* Ba₆AlIn₃O₁₂ (space group Amm2): r2SCAN mean electron effective mass 0.43 electron masses
* BeAg₂SnS₄ (space group I4̄): HISS mean electron effective mass 0.25 electron masses
* GeAs2 (space group Pbam), sheet, 1 layer: r2SCAN+D3(BJ)-ATM mean electron effective mass 0.22 electron masses
* Li₂NbO₃ (space group C2/m): BEEF-vdW mean electron effective mass 1.99 electron masses
* Cu₄MoWSe₈ (space group I4̄m2): rev-vdW-DF2 mean electron effective mass 0.98 electron masses
* Hf₂PdNiSi₂ (space group R3m): LAK (remark: doubtful) mean electron effective mass 0.78 electron masses
* CaAu₂GeS₄ (space group I222): r2SCAN mean electron effective mass 0.33 electron masses
* Ba₄N₂HBr (space group R3̄m): r2SCAN mean electron effective mass 0.75 electron masses
* LiCuAlGaSe4 (space group I-4): HSE06 mean electron effective mass 0.19 electron masses
* In3GaSe3S (space group Pmc21): r2SCAN+D3(BJ) mean electron effective mass 0.14 electron masses
* Ca₂AlBiO₆ (space group P2₁/c): TM mean electron effective mass 0.61 electron masses
* InGa₄P₄As (space group R3m): SG4 mean electron effective mass 0.08 electron masses